methylated amorphous SiO₂ with 2.8 Si-CH₃/nm² and 1.4 OH/nm² (model of SiOCH), bis(ethylcyclopentadienyl)ruthenium adsorbed on a full inhibitor layer of bis(dimethylamino)dimethylsilane (bound by SiMe2(NMe2)2 + H* → SiC4H12N* + C2H7N; 0.7 per nm²), 1.45 nm² cell by HSE06-D3(BJ)//r2SCAN+rVV10 (remark: not checked against measurements; one patch of a glass that a learned potential made; the slab may have a lower form) -> adsorption energy for molecular (undissociated) adsorption, negative if favorable -0.87 eV
amorphous Si3N4 with 4.3 NH2 and 4.3 NH per nm², MoO2Cl2 adsorbed on a full inhibitor layer of benzenethiol (bound by PhSH + NH2* → C6H5S* + NH3; 3.4 per nm²), 1.16 nm² cell by HSE06-D3(BJ)//r2SCAN+rVV10 (remark: not checked against measurements; one patch of a glass that a learned potential made; the slab has a lower form) -> adsorption energy for molecular (undissociated) adsorption, negative if favorable -0.80 eV